{"compound": "Ba2InAlO5", "space_group": "P63/mmc", "method": "r²SCAN", "ρ [g/cm^3]": 5.61, "ΔE vs. competing phases [meV per atom]": 18, "cohesive energy [eV/atom]": 5.48}
{"compound": "BiIn2Se3I", "space_group": "No. 160", "method": "r2SCAN+rVV10", "ρ [g/cm^3]": 6.02, "ΔE vs. competing phases [meV per atom]": 13, "cohesive energy [eV/atom]": 3.06}
{"compound": "θ-CuAl2", "method": "r2SCAN+rVV10", "ρ [g/cm^3]": 4.54, "ΔE vs. competing phases [meV per atom]": 43, "cohesive energy [eV/atom]": 4.03, "density of states at the Fermi level [per eV per atom]": 0.32, "observed": "density = 4.36 g/cm³ (θ)"}
{"compound": "LiRa5Au", "space_group": "No. 187", "method": "r²SCAN", "ρ [g/cm^3]": 5.60, "cohesive energy [eV/atom]": 1.97}
{"compound": "NaPtSb", "space_group": "No. 216", "method": "r²SCAN", "ρ [g/cm^3]": 8.66, "ΔE vs. competing phases [meV per atom]": 187, "cohesive energy [eV/atom]": 3.50, "density of states at the Fermi level [per eV per atom]": 0.52}
{"compound": "Li6BeAlSi", "space_group": "No. 187", "method": "r²SCAN", "ρ [g/cm^3]": 1.36, "ΔE vs. competing phases [meV per atom]": 111, "cohesive energy [eV/atom]": 2.47, "density of states at the Fermi level [per eV per atom]": 0.20}
{"compound": "In2Sn17", "space_group": "C2", "method": "r²SCAN", "ρ [g/cm^3]": 5.36, "ΔE vs. competing phases [meV per atom]": 60, "cohesive energy [eV/atom]": 3.11}
{"compound": "CsKAu", "space_group": "No. 12", "method": "r²SCAN", "ρ [g/cm^3]": 3.95, "ΔE vs. competing phases [meV per atom]": 10, "cohesive energy [eV/atom]": 1.89, "density of states at the Fermi level [per eV per atom]": 0.61}